Calculated properties

## rhombohedral MoTaKO6 (space group R3m)
LDA results
mass density: 5.88 g/cm³

## orthorhombic Al3Au3Zr10 (space group Fmm2)
LDA results
mass density: 8.47 g/cm³
density of states at the Fermi energy: 1.08 per eV per atom

## hexagonal Au2ThCaSb2 (space group P-6m2)
r²SCAN results
mass density: 9.37 g/cm³
cohesive energy: 4.23 eV/atom
density of states at the Fermi energy: 0.124 per eV per atom

## Sb2OS2 (space group P21/c)
r2SCAN+D4 results
mass density: 4.93 g/cm³
measured: Sb2OS2 (kermesite, P-1): density 4.68 g/cm³

## Sr2PtTl4In4 (space group P4/mmm)
r²SCAN results
mass density: 9.20 g/cm³
E_hull (compound itself excluded from the hull): 45 meV atom⁻¹
cohesive energy: 2.89 eV/atom
density of states at the Fermi energy: 0.43 per eV per atom

## BaGaSi (space group P63/mmc)
r2SCAN+rVV10 results
mass density: 4.94 g/cm³
E_hull (compound itself excluded from the hull): -14 meV atom⁻¹
cohesive energy: 3.94 eV/atom
density of states at the Fermi energy: 0.40 per eV per atom

## tetragonal ZnCuAsSe4 (space group I-4)
r2SCAN+rVV10 results
mass density: 5.45 g/cm³
E_hull (compound itself excluded from the hull): 52 meV atom⁻¹
cohesive energy: 3.10 eV/atom

## hexagonal Tl3SbO4 (space group P6_3)
r²SCAN results
mass density: 6.79 g/cm³
E_hull (compound itself excluded from the hull): 101 meV atom⁻¹
cohesive energy: 3.57 eV/atom